crystal & symmetry & functional & EPC constant λ & electronic MFP λe (T = 300 K) [nm] & experimental value \\
\hline
Li & Fm-3m & r2SCAN & 0.369 & 11.93 & Li (phase not stated): electron–phonon coupling constant = 0.45 (point-contact (transport-like) lambda, free-electron model, point-contact spectroscopy) \\